DFT results

Sn at the Σ11(332)[1-10] STGB in bcc Mo, solute coverage 1.07 atoms/nm² / RPBE (remark: the same calculation in r2SCAN missed its lab check) / segregation energy from its most stable site in bulk Mo (negative if bound) (most stable site): -0.76 eV